Calculated properties

Formula & Symmetry & Theory & Magnetic moment [μB/atom] \\
\hline
InTiSBr5 & P21 & r²SCAN+rVV10 & 0.0 \\